Simulation summary

Within PBEsol, the basal ⟨a⟩ edge dislocation in Zr (space group P63/mmc) (Burgers vector 1/3⟨11-20⟩, line along ⟨1-100⟩, glide plane (0001), dipole array with cores 27 Å apart) (remark: not checked against measurements) is found to have a lowest change in an atom's Voronoi volume from the bulk (at the core) of -4.2 %, a highest change in an atom's Voronoi volume from the bulk (at the core) of 6.4 % and a width holding 25% to 75% of the edge component's slip of 10.2 Å.
The 60° perfect dislocation in ZnTe (space group F-43m) (Burgers vector 1/2⟨110⟩, line along ⟨110⟩, glide plane (111), core structure: glide set, with a 5/7 ring and a single period, dipole array with cores 21 Å apart) was studied in r2SCAN (remark: not checked against measurements), where its lowest change in an atom's Voronoi volume from the bulk (at the Zn core) equals -6.2 % and its highest change in an atom's Voronoi volume from the bulk (at the Zn core) equals 14.1 %.
Within PBEsol, the 1/2⟨110⟩ dislocation of edge character in Cu (space group Fm-3m) (b = 1/2⟨110⟩, line direction ⟨112⟩, slip plane (111), periodic dislocation dipole, core separation 22 Å) (remark: not checked against measurements) is found to have a lowest change in an atom's Voronoi volume from the bulk (at the core) of -2.6 %, a highest change in an atom's Voronoi volume from the bulk (at the core) of 5.9 % and a width holding 25% to 75% of the edge component's slip of 10.8 Å.
Within r2SCAN, the Frank–Shockley partial dislocation in InN (space group P6_3mc) (partial with b = 1/6⟨2-203⟩ bounding a (0001) stacking fault, ξ ∥ ⟨11-20⟩, lowest-energy core of those found, dipole supercell with cores 15 Å apart) (remark: not checked against measurements) is found to have a lowest change in an atom's Voronoi volume from the bulk (at the N core) of -16.2 % and a highest change in an atom's Voronoi volume from the bulk (at the N core) of 9.5 %.
Within r2SCAN, the a-type threading dislocation in AlN (space group P6_3mc) (Burgers vector 1/3⟨11-20⟩, line along [0001], glide plane (1-100), core structure: 4 ring, dipole array with cores 18 Å apart) (remark: not checked against measurements) is found to have a lowest change in an atom's Voronoi volume from the bulk (at the core) of -9.5 % and a highest change in an atom's Voronoi volume from the bulk (at the core) of 16.2 %.
The interstitial Frank partial in GaSb (space group F-43m) ((111) stacking fault bounded by 1/3⟨111⟩ partials running along ⟨110⟩, minimum-energy core found, arrayed dipoles with a core-to-core spacing of 22 Å) was studied in r2SCAN (remark: not checked against measurements), where its lowest change in an atom's Voronoi volume from the bulk (at the Ga core) equals -11.4 % and its highest change in an atom's Voronoi volume from the bulk (at the Ga core) equals 8.7 %.
Screw dislocations with b = 1/2⟨111⟩ in Fe (space group Im-3m) (Burgers vector b = 1/2⟨111⟩, dislocation line ∥ ⟨111⟩, periodic dipole array, core–core distance 22 Å) was studied in RPBE (remark: not checked against measurements), where its lowest change in an atom's Voronoi volume from the bulk (at the core) equals -0.2 % and its highest change in an atom's Voronoi volume from the bulk (at the core) equals 4.5 %.
The 60° perfect dislocation in ZnSe (space group F-43m) (dislocation with b = 1/2⟨110⟩ lying along ⟨110⟩ in the (111) slip plane, lowest-lying core structure located, periodic dipole model, 19 Å between cores) was studied in r2SCAN (remark: not checked against measurements), where its lowest change in an atom's Voronoi volume from the bulk (at the Se core) equals -3.3 % and its highest change in an atom's Voronoi volume from the bulk (at the Se core) equals 9.3 %.
The 1/2⟨111⟩ screw dislocation in W (space group Im-3m) (Burgers vector 1/2⟨111⟩, line along ⟨111⟩, dipole array with cores 24 Å apart) was studied in PBEsol (remark: not checked against measurements), where its lowest change in an atom's Voronoi volume from the bulk (at the core) equals 0.1 % and its highest change in an atom's Voronoi volume from the bulk (at the core) equals 3.4 %.
Within r2SCAN, the vacancy-type Frank partial dislocation in GaAs (space group F-43m) (Burgers vector 1/3⟨111⟩, line along ⟨110⟩, fault plane (111), core structure: 5/7 ring, with every atom fourfold, dipole array with cores 17 Å apart) (remark: not checked against measurements) is found to have a lowest change in an atom's Voronoi volume from the bulk (at the Ga core) of -8.8 % and a highest change in an atom's Voronoi volume from the bulk (at the Ga core) of 11.0 %.
The 90° Shockley partial in AlSb (space group F-43m) (Burgers vector 1/6⟨112⟩, line along ⟨110⟩, glide plane (111), core structure: glide set, with the single-period reconstruction, dipole array with cores 21 Å apart) was studied in r2SCAN (remark: not checked against measurements), where its lowest change in an atom's Voronoi volume from the bulk (at the Sb core) equals -5.4 % and its highest change in an atom's Voronoi volume from the bulk (at the Sb core) equals 5.4 %.
Within r2SCAN, the pure-edge Lomer dislocation with b = a/2⟨110⟩ in CdTe (space group F-43m) (dislocation with b = 1/2⟨110⟩ lying along ⟨110⟩ in the (001) slip plane, lowest-lying core structure located, periodic dipole model, 23 Å between cores) (remark: not checked against measurements; the crystal between the cell's cores is strongly sheared) is found to have a lowest change in an atom's Voronoi volume from the bulk (at the Cd core) of -7.0 % and a highest change in an atom's Voronoi volume from the bulk (at the Cd core) of 17.9 %.
The 1/2⟨110⟩ dislocation of edge character in Ni (space group Fm-3m) (b = 1/2⟨110⟩, line direction ⟨112⟩, slip plane (111), periodic dislocation dipole, core separation 22 Å) was studied in RPBE (remark: not checked against measurements), where its lowest change in an atom's Voronoi volume from the bulk (at the core) equals -3.0 %, its highest change in an atom's Voronoi volume from the bulk (at the core) equals 6.7 % and its width holding 25% to 75% of the edge component's slip equals 9.8 Å.
Within r2SCAN, the (a+c)-type threading dislocation in GaN (space group P6_3mc) (Burgers vector b = 1/3⟨11-23⟩, ξ ∥ [0001], glide plane (1-100), most stable core structure found, periodic dipole array, core–core distance 17 Å) (remark: not checked against measurements) is found to have a lowest change in an atom's Voronoi volume from the bulk (at the core) of -7.8 % and a highest change in an atom's Voronoi volume from the bulk (at the core) of 15.9 %.
Within r2SCAN, the (0001) Shockley partial with b = 1/3⟨1-100⟩ and 90° character in ZnO (space group P6_3mc) (Burgers vector b = 1/3⟨1-100⟩, dislocation line ∥ ⟨11-20⟩, glide plane (0001), most stable core found, periodic dipole array, core–core distance 15 Å) (remark: not checked against measurements) is found to have a lowest change in an atom's Voronoi volume from the bulk (at the O core) of -4.5 % and a highest change in an atom's Voronoi volume from the bulk (at the O core) of 10.8 %.
The prismatic edge ⟨a⟩ dislocation in Co (space group P6_3/mmc) (1/3⟨11-20⟩(1-100) slip system, dislocation line along [0001], dipole supercell with cores 20 Å apart) was studied in RPBE (remark: not checked against measurements), where its lowest change in an atom's Voronoi volume from the bulk (at the core) equals -3.8 %, its highest change in an atom's Voronoi volume from the bulk (at the core) equals 18.6 % and its width holding 25% to 75% of the edge component's slip equals 6.6 Å.